DFT results

Q: What does r2SCAN+rVV10 give for the neutral point defect V_{Sc} in tetragonal AgMnSc2C (P4/mmm, tetragonal) (30-atom cell, from the pure elements) (remark: not the ground state)?
A: The energy of formation is 3.84 eV.

Q: What does SevenNet-l3i5 (machine-learned potential) give for the neutral point defect V_{Ba} in tetragonal Au2BaO2 (I41/amd, tetragonal) (30-atom cell, from the pure elements)?
A: The energy of formation is 4.48 eV.